Simulation summary

HSE06 on r²SCAN+rVV10 geometries predicts that wurtzite GaN with Ca on 25% of the cation sites and Hf on 25% of the cation sites (stress-free, one quasi-random Ga24Ca12Hf12N48 cell, uniform polarization reversal through the layered hexagonal structure) has a theoretical band gap (at the transition state) of 2.29 eV.